Calculated properties

## InGaZnO4 (amorphous, low density, 5.24 g/cm³), O atom (bonded to 2 In and 1 Zn at 1.89 to 2.09 Å), defect-free, quenched sample 3
r2SCAN with semicore states results
remark: such values missed their lab check; a learned potential made the glass; the sign means little, as η is near 1
¹⁷O quadrupolar coupling constant C_Q: -3.16 MHz